Calculated properties

[HSE06 on r2SCAN+rVV10 geometries] perovskite SrTiO₃ supercell of 4 formula units with 2 Ti replaced by In and 1 O removed, lowest arrangement found, stress-free, space group Cm (remark: not checked against measurements): calculated band gap = 4.28 eV
[rev-vdW-DF2] MoS₂ (4 layers, AbA CaC AbA BcB polytype), sites lettered from the bottom, anions in capitals (remark: not checked against measurements): spacing between the facing atomic planes of layers 1 and 2 (from the bottom) = 3.020 Å, spacing between the facing atomic planes of layers 2 and 3 (from the bottom) = 3.018 Å, spacing between the facing atomic planes of layers 3 and 4 (from the bottom) = 3.019 Å
[r2SCAN+rVV10] Sm-doped monoclinic Hf₀.₅Zr₀.₅O₂ (P21/c) with Sm on 12.5% of cation sites and charge-compensating vacancies on 3.12% of O sites, stress-free, one quasi-random Hf14Zr14Sm4O62 cell: effective coordination number of O = 3.3, mean bond length of O = 2.144 Å
[transition-state theory on rev-vdW-DF2//r2SCAN+rVV10] amorphous Si3N4 with 4.3 NH2 and 4.3 NH per nm², reaction N-H* + HfCp(NMe2)3 → N-Hf(C5H5)(NMe2)2* + HNMe2 (HfCp(NMe2)3 = (cyclopentadienyl)tris(dimethylamido)hafnium) at a full inhibitor layer of hexafluoroacetylacetone (enol) (bound by Hhfac + NH2* → C5HO2F6* + NH3; 1.7 per nm²), less one molecule per cell,, 1.16 nm² cell, gas at 10 Pa (remark: not checked against measurements; its edge-sharing tetrahedra may be unusually reactive; one patch of a glass that a learned potential made; the slab has a lower form; with estimated vibrations): log10 of the net rate per site in s⁻¹, ignoring competing reactions (150 °C) = -1.1, log10 of the net rate per site in s⁻¹, ignoring competing reactions (250 °C) = -1.7, log10 of the net rate per site in s⁻¹, ignoring competing reactions (350 °C) = -2.1
[PBEsol (partly with r2SCAN force constants) + T-matrix and Boltzmann transport] bixbyite indium sesquioxide [Ia3̄], Cr substitutional on In (Cr_In), C2-symmetric In site, charge +1, 2 unpaired electrons, no free-carrier scattering, 1e20 defects/cm³ (remark: the same calculation in r2SCAN missed its lab check on dopants that give free carriers; the defect's scattering is probably a little low; leaves out scattering by the defect's spin or reorientation): lattice thermal conductivity at 300 K (with only the defect's force-constant change) = 12.0 W/(m K)
[rev-vdW-DF2] the reaction Al(C2H5)Cl2* → AlCl2* + C2H5* on Al-terminated Al3Ti(110): Al-C distance in the transition state (breaking bond) = 2.10 Å, magnitude of the transition state's imaginary frequency (rigid slab) = 58 cm-1, net Bader charge on the adsorbate in the transition state = -1.14 e, zero-point correction to the forward barrier = -0.02 eV
[a collision-limit estimate on r2SCAN-D4//PBE0-D3(BJ)] gas-phase reaction [Y(OtBu)3]2 → 2 Y(OtBu)3 (remark: not checked against measurements): log10 of an upper bound on the high-pressure rate constant in s⁻¹ (200 °C) = -8.5, log10 of an upper bound on the high-pressure rate constant in s⁻¹ (300 °C) = -2.8, log10 of an upper bound on the high-pressure rate constant in s⁻¹ (400 °C) = 1.1
[HISS] F_O defect in amorphous InGaZnO₄, Fermi level at the conduction band minimum, against ½F2 and ½O2 (remark: a learned potential made the glass; not checked against measurements; some sites trap no further electrons): standard deviation over sites of the formation energy (charge +1) = 0.35 eV
[r2SCAN on r2SCAN+rVV10 geometries] La₂O₃(0001) (hexagonal phase, clean surface), C atom (in C3H9Si; bonded to 3 H and Si; one of 2 alike) of the adsorbed product of the step SiMe3(NMe2) → SiMe3* + NMe2*, coverage 0.83 per nm² (remark: the product may have lower forms): Bader charge of C (ground state) = -0.77 e, range of the initial-state C 1s shifts over the like atoms (highest less lowest) = 0.15 eV
[r2SCAN+rVV10] methylated amorphous SiO₂ with 2.8 Si-CH₃/nm² and 1.4 OH/nm² (model of SiOCH), reaction O-H* + Ru(dmbd)(CO)3 → O-Ru(CO)3(dmbd·H)* (Ru(dmbd)(CO)3 = tricarbonyl(2,3-dimethylbutadiene)ruthenium), 1.45 nm² cell (remark: one patch of a glass that a learned potential made; the slab may have a lower form): length of the new H-C bond in the product = 1.08 Å, length of the new Ru-O bond in the product = 2.06 Å
[DFT-r2SCAN] amorphous ternary oxide containing indium and zinc in a mole ratio of 1 to 2, O atom (of a hydroxyl; neighbours Zn at 2.07 Å (which has 4 O), In at 2.16 Å (5 O), In at 2.20 Å (6 O); H at 0.966 Å; 0.97 Å from the defect) at interstitial H (charge +1; as a hydroxyl; nearest metals Zn at 2.5 Å, Zn at 2.6 Å, In at 2.6 Å, In at 2.6 Å and Zn at 2.8 Å) (remark: not checked against measurements; a learned potential made the glass; without the cell's charged background, about 0.2 eV higher per unit of positive charge; with the core hole its sign may differ): initial-state O 1s binding-energy shift (relative to its element's mean in the defect-free film) = 1.38 eV, initial-state O 1s binding-energy shift (relative to the same atom without the defect) = 1.40 eV
[ωB97M(2)//PBE0-D3(BJ)] gas-phase reaction InH2(NEt2) → InH2(NHEt) + C2H4 (remark: not checked against measurements): activation enthalpy at 298 K (one step) = 275.8 kJ/mol
[HSE06+D3(BJ)//r2SCAN+rVV10] a single Ru adatom on Si(111), with one Cl on each top Si atom (remark: the same calculation in r2SCAN+rVV10 missed its lab check on metal adatoms; the adatom is metastable, as it's lower once it enters or rearranges the surface; it lies within the top layers, so is no ordinary adatom; may depend on the cell and k-mesh): adsorption energy from the free atom (negative if bound) = -3.661 eV
[DFT-HSE06] beta-gallia, Cd substitutional on Ga (Cd_Ga), on the 4i site with 6 O neighbours at a mean 2.00 Å (remark: may be too shallow; the host's gap may be too narrow; not checked against measurements): transition level above valence band (0/-1) = 0.96 eV, transition level below conduction band (0/-1) = 3.26 eV
[transition-state theory on HSE06-D3(BJ)//r2SCAN+rVV10] amorphous Al₂O₃ surface bearing 7.2 OH groups per nm², reaction O-H* + Ru(dmbd)(CO)3 → O-Ru(CO)3(dmbd·H)* (Ru(dmbd)(CO)3 = tricarbonyl(2,3-dimethylbutadiene)ruthenium), 1.11 nm² cell, gas at 10 Pa (remark: r2SCAN+rVV10 missed its lab check on sticking probabilities; a lower path may exist; one patch of a glass that a learned potential made; the slab has a lower form; with estimated vibrations): log10 of the rate constant of the reaction from the adsorbed state in s⁻¹ (250 °C) = 0.3
[PBE0-D3(BJ)//ωB97X-D3(BJ)] the gas-phase dissociative ionization e⁻ + Ir(hfac)(C2H4)2 → Ir(hfac)(C2H4) + C2H4⁺ + 2 e⁻, hfac: hexafluoroacetylacetonato (remark: not checked against measurements): thermochemical threshold energy at 0 K = 12.65 eV